{"compound": "ScF3 (bulk)", "space_group": "Pm-3m", "system": "etch reaction ScF3(s) + PMe3(g) → ScF3(PMe3)(g)", "method": "rev-vdW-DF2//r2SCAN+rVV10", "remark": "only r2SCAN+rVV10 has a lab check's verdict", "ΔE_overall per atom removed [eV]": 1.99}
{"compound": "chlorinated monoclinic HfO2(-111), with 9.2 Cl per nm²", "system": "reaction Hf* + 4 Cl* + CH3OH(g) → Hf vacancy + HfCl3(OCH3)(g) + HCl(g) at a top Hf atom (originally bonded to 4 O and 3 Cl), 1.31 nm² cell", "method": "r2SCAN+rVV10", "remark": "this method missed its lab check on which materials etch; includes the strain of a crowded layer; may include a rearrangement of the surface", "ΔE_overall per atom removed [eV]": 1.56}
{"compound": "β-ZrF4 (-111) facet", "system": "reaction Zr* + 4 F* + 2 CO(g) → Zr vacancy + ZrF4(CO)2(g) at a top Zr atom (originally bonded to 6 F), in-plane supercell area: 1.80 nm2", "method": "RPBE//r2SCAN+rVV10", "remark": "not checked against measurements", "ΔE_overall per atom removed [eV]": 0.39}
{"compound": "β-ZrF4 (100) facet", "system": "reaction Zr* + 4 F* + 4 Sn(acac)2(g) → Zr vacancy + Zr(acac)4(g) + 4 SnF(acac)(g) at a top Zr atom (originally bonded to 6 F), in-plane supercell area: 1.54 nm2", "method": "HSE06-D3(BJ)//r2SCAN+rVV10", "remark": "r2SCAN+rVV10 missed its lab check on which materials etch", "ΔE_overall per atom removed [eV]": 2.36}
{"compound": "ZrO2(-111) (monoclinic, fluorinated surface, 18.0 F/nm²)", "system": "reaction Zr* + 4 F* + 3 Sn(acac)2(g) → Zr vacancy + ZrF(acac)3(g) + 3 SnF(acac)(g) at a top Zr atom (originally bonded to already come out onto the surface, 6.4 Å from its site, and has 6 F), rebuilt surface, 1.33 nm² simulation cell", "method": "RPBE//r2SCAN+rVV10", "remark": "r2SCAN+rVV10 missed its lab check on which materials etch; the surface has many rebuilt forms, and lower ones may exist; the surface is metastable, as it has a lower form", "ΔE_overall per atom removed [eV]": 0.26}
{"compound": "MgCl2(10-14) facet", "system": "reaction Mg* + 2 Cl* + 2 pyridine(g) → Mg vacancy + MgCl2(py)2(g) (py = pyridine) at a top Mg atom (originally bonded to 5 Cl), in-plane supercell area: 1.56 nm2", "method": "r2SCAN+rVV10", "remark": "not checked against measurements", "ΔE_overall per atom removed [eV]": 0.65}
{"compound": "LaF3(0001) facet", "system": "reaction La* + 3 F* + CH3COOH(g) → La vacancy + LaF2(CH3COO)(g) + HF(g) at a top La atom (originally bonded to 9 F), in-plane supercell area: 1.33 nm2", "method": "ωB97M-V//r2SCAN+rVV10", "remark": "r2SCAN+rVV10 missed its lab check on which materials etch", "ΔE_overall per atom removed [eV]": 6.24}
{"compound": "amorphous AlOF", "system": "reaction Al* + 3 F* + HNMe2(g) → Al vacancy + AlF2(NMe2)(g) + HF(g) at a top Al atom (originally bonded to 4 F and 2 O), in a rebuilt form of the surface, 1.39 nm² cell", "method": "HSE06-D3(BJ)//r2SCAN+rVV10", "remark": "r2SCAN+rVV10 missed its lab check on which materials etch; one site of one small amorphous model", "ΔE_overall per atom removed [eV]": 6.11}
{"compound": "NiCl2(10-14) facet", "system": "reaction Ni* + 2 Cl* + HBr(g) → Ni vacancy + NiClBr(g) + HCl(g) at a top Ni atom (originally bonded to 5 Cl), in-plane supercell area: 1.44 nm2", "method": "rev-vdW-DF2//r2SCAN+rVV10", "remark": "r2SCAN+rVV10 missed its lab check on which materials etch", "ΔE_overall per atom removed [eV]": 2.59}
{"compound": "ZnF2(110)", "system": "reaction Zn* + 2 F* + Al(CH3)3(g) → Zn vacancy + ZnF(CH3)(g) + AlF(CH3)2(g) at a top Zn atom (originally bonded to 5 F), 1.65 nm² cell", "method": "ωB97M-V//r2SCAN+rVV10", "remark": "r2SCAN+rVV10 missed its lab check on which materials etch", "ΔE_overall per atom removed [eV]": 2.33}
{"compound": "α-AlF3(01-12) (CN = 5 site)", "system": "reaction Al* + 3 F* + Hacac(g) → Al vacancy + AlF2(acac)(g) + HF(g) at a top Al atom (originally bonded to 5 F), in-plane supercell area: 1.92 nm2", "method": "HSE06-D3(BJ)//r2SCAN+rVV10", "remark": "r2SCAN+rVV10 missed its lab check on which materials etch", "ΔE_overall per atom removed [eV]": 4.04}
{"compound": "LiF(100)", "system": "reaction Li* + F* + CO(g) → Li vacancy + LiF(CO)(g) at a top Li atom (originally bonded to 5 F), 1.18 nm² cell", "method": "RPBE//r2SCAN+rVV10", "remark": "not checked against measurements", "ΔE_overall per atom removed [eV]": 2.95}
{"compound": "surface-fluorinated α-Al2O3(0001), 15.3 F nm⁻²", "system": "reaction Al* + 3 F* + 3 Si(CH3)3(OCH3)(g) → Al vacancy + Al(OCH3)3(g) + 3 SiF(CH3)3(g) at a top Al atom (originally bonded to 3 O and 3 F), in-plane supercell area: 1.37 nm2", "method": "RPBE//r2SCAN+rVV10", "remark": "r2SCAN+rVV10 missed its lab check on which materials etch", "ΔE_overall per atom removed [eV]": 2.27}
{"compound": "SnF4 (bulk)", "space_group": "I4/mmm", "system": "etch reaction SnF4(s) + HNMe2(g) → SnF3(NMe2)(g) + HF(g)", "method": "HSE06-D3(BJ)//r2SCAN+rVV10", "remark": "only r2SCAN+rVV10 has a lab check's verdict", "ΔE_overall per atom removed [eV]": 1.99}
{"compound": "fluorinated (111) surface of cubic bixbyite In2O3, 3.4 F atoms/nm²", "system": "reaction In* + 3 F* + Al(CH3)3(g) → In vacancy + InF2(CH3)(g) + AlF(CH3)2(g) at a top In atom (originally bonded to 3 O and 3 F), in-plane supercell area: 1.78 nm2", "method": "RPBE//r2SCAN+rVV10", "remark": "r2SCAN+rVV10 missed its lab check on which materials etch", "ΔE_overall per atom removed [eV]": 2.21}
{"compound": "bulk MgF2", "space_group": "P42/mnm", "system": "etch reaction MgF2(s) + 2 HNMe2(g) → Mg(NMe2)2(g) + 2 HF(g)", "method": "r2SCAN+rVV10", "ΔE_overall per atom removed [eV]": 7.29}
{"compound": "YF3(010) facet", "system": "reaction Y* + 3 F* + CH4(g) → Y vacancy + YF2(CH3)(g) + HF(g) at a top Y atom (originally bonded to 8 F), in-plane supercell area: 1.66 nm2", "method": "RPBE//r2SCAN+rVV10", "remark": "r2SCAN+rVV10 missed its lab check on which materials etch", "ΔE_overall per atom removed [eV]": 6.16}
{"compound": "fluorinated anatase TiO2(101) carrying 10.3 F/nm²", "system": "reaction Ti* + 4 F* + 4 Sn(acac)2(g) → Ti vacancy + Ti(acac)4(g) + 4 SnF(acac)(g) at a top Ti atom (originally bonded to 4 O and 2 F), in-plane supercell area: 1.16 nm2", "method": "ωB97M-V//r2SCAN+rVV10", "remark": "r2SCAN+rVV10 missed its lab check on which materials etch", "ΔE_overall per atom removed [eV]": 4.38}
{"compound": "SrF2 (bulk)", "space_group": "Fm-3m", "system": "etch reaction SrF2(s) + Hacnac(g) → SrF(acnac)(g) + HF(g) (acnac = 4-iminopent-2-en-2-olate)", "method": "RPBE//r2SCAN+rVV10", "remark": "only r2SCAN+rVV10 has a lab check's verdict", "ΔE_overall per atom removed [eV]": 3.37}
{"compound": "fluorinated β-Ga2O3(010), with 11.6 F per nm²", "system": "reaction Ga* + 3 F* + 3 H2O(g) → Ga vacancy + Ga(OH)3(g) + 3 HF(g) at a top Ga atom (originally bonded to 3 F and 2 O), 1.37 nm² cell", "method": "RPBE//r2SCAN+rVV10", "remark": "r2SCAN+rVV10 missed its lab check on which materials etch; the surface is metastable, as it has a lower form", "ΔE_overall per atom removed [eV]": 2.93}
{"compound": "LaCl3(10-10) facet", "system": "reaction La* + 3 Cl* + PMe3(g) → La vacancy + LaCl3(PMe3)(g) at a top La atom (originally bonded to 8 Cl), in-plane supercell area: 1.96 nm2", "method": "HSE06-D3(BJ)//r2SCAN+rVV10", "remark": "not checked against measurements", "ΔE_overall per atom removed [eV]": 3.76}
{"compound": "ZrO2(-111) (monoclinic, fluorinated surface, 18.0 F/nm²)", "system": "reaction Zr* + 4 F* + PMe3(g) → Zr vacancy + ZrF4(PMe3)(g) at a top Zr atom (originally bonded to already come out onto the surface, 6.4 Å from its site, and has 6 F), rebuilt surface, 1.33 nm² simulation cell", "method": "RPBE//r2SCAN+rVV10", "remark": "not checked against measurements; the surface has many rebuilt forms, and lower ones may exist; the surface is metastable, as it has a lower form", "ΔE_overall per atom removed [eV]": 0.39}
{"compound": "CuCl2(001) facet", "system": "reaction Cu* + 2 Cl* + 2 Hacac(g) → Cu vacancy + Cu(acac)2(g) + 2 HCl(g) at a top Cu atom (originally bonded to 4 Cl), in-plane supercell area: 1.67 nm2", "method": "r2SCAN+rVV10", "remark": "this method missed its lab check on which materials etch; a lower magnetic state may exist", "ΔE_overall per atom removed [eV]": 3.10}
{"compound": "CuI (bulk)", "space_group": "F-43m", "system": "etch reaction CuI(s) + TMEDA(g) → CuI(TMEDA)(g) (TMEDA = tetramethylethylenediamine)", "method": "HSE06-D3(BJ)//r2SCAN+rVV10", "remark": "only r2SCAN+rVV10 has a lab check's verdict", "ΔE_overall per atom removed [eV]": 0.79}